Simulation summary

| Formula | Space group | Case | expt. | Functional | Result |
|---|---|---|---|---|---|
| Ag3 N1 O3 Se1 | No. 161 | point defect Sn_{Se}, 1 out of 4 | - | DD-r2SCANH | calculated widest gap near the Fermi level 1.110 eV; net spin moment of the cell 2 μB; largest spin moment on one atom 0.540 μB |
| Hf3 Pt1 S8 | No. 12 | - | - | HSE06+D3(BJ) | calculated widest gap near the Fermi level 1.883 eV; calculated gap between filled and empty levels 1.883 eV |
| ordered InTe0.375Se0.5S0.125 | No. 156 | point defect Br_{Se} (site 3 of 4), 1 out of 12 | - | HSE06+D3(BJ) | calculated widest gap near the Fermi level 0.357 eV; calculated gap between filled and empty levels 0.000 eV |
| HfS3 | P21/m | - | optical gap = 1.95 eV (ZrSe3 type, diffuse reflectance spectroscopy) | optB86b-vdW | calculated widest gap near the Fermi level 1.073 eV; calculated gap between filled and empty levels 1.073 eV |